Simulation summary

We ran r2SCAN+rVV10 on SiMe3(NMe2) adsorbed on bare Pt(111) (coverage 0.94 per nm², intact) and found that its shortest bond length between an N atom of the adsorbate and an Pt atom of the surface is 2.24 Å, its largest Si-N bond length change, adsorbed minus free molecule is 0.113 Å, its largest C-N bond length change, adsorbed minus free molecule is 0.037 Å and its largest Si-C bond length change, adsorbed minus free molecule is -0.015 Å.